a-HfO2 (6.7 OH/nm²), reaction O-H* + HfCp(NMe2)3 → O-Hf(C5H5)(NMe2)2* + HNMe2 (HfCp(NMe2)3 = (cyclopentadienyl)tris(dimethylamido)hafnium) at a full inhibitor layer of trichloro(propyl)silane (bound by Si(nPr)Cl3 + H* → SiC3H7Cl2* + HCl; 2.5 per nm²), less one molecule per cell,, 1.19 nm² cell, gas at 10 Pa | transition-state theory on r²SCAN+rVV10 (remark: not checked against measurements; a surface atom is drawn up, over an unknown barrier; from a constrained structure, not a true saddle; one patch of a glass that a learned potential made; the top may be a constrained point on the way into the layer; with estimated vibrations) | log10 of the net rate per site in s⁻¹ at 150 °C, ignoring competing reactions -12.7 | log10 of the net rate per site in s⁻¹ at 250 °C, ignoring competing reactions -11.6 | log10 of the net rate per site in s⁻¹ at 350 °C, ignoring competing reactions -10.9
a-In–Ga–Zn–O with cation ratio In:Ga:Zn = 2:2:1, O atom (bonded to 3 Ga; 2.34 Å from the defect) at interstitial H (charge -1; as a hydroxyl; nearest metals Zn at 2.5 Å, Ga at 2.5 Å, In at 2.7 Å, Ga at 2.8 Å and Ga at 2.8 Å) | HSE06 on r²SCAN geometries (remark: such values missed their lab check; a learned potential made the glass; metals trap two of the electrons, and in HSE06 such forms are almost never as stable as charge +1) | ¹⁷O QCC (C_Q) 5.97 MHz
(100)-oriented TiO2/SiO2 superlattice in the rutile structure, 7 and 1 cation planes in turn, stress-free, space group P2/m, the ideal rutile cell's axes, single domain at 0 K and fixed strain | PBEsol (remark: the same calculation in r2SCAN+rVV10 missed its lab check; undoped rutile TiO2 comes out much too soft) | orientationally averaged static dielectric constant 174 | ε_⊥(ω = 0) normal to the layers 84.2 | static dielectric constant along a 84.3 | static permittivity ε_b 102 | c-axis static κ 336
a-InGaZnO4 cooled at a rate of 3 × 10¹² K/s, In atom (with a share of the trapped electrons; neighbours O at 2.09, 2.09 and 2.15 Å; nearest metal Ga at 2.62 Å; 3.93 Å from the defect) at interstitial H (charge -1; as a hydroxyl; nearest metals Ga at 2.2 Å, In at 2.5 Å, Zn at 2.6 Å, Ga at 2.7 Å and Ga at 2.8 Å) | r²SCAN (remark: a learned potential made the glass; it may ionize in a larger cell; metals trap two of the electrons, and in HSE06 such forms are almost never as stable as charge +1; includes a lasting rearrangement of the glass) | increase in s-electron count within the atomic sphere relative to the same atom without the defect 0.21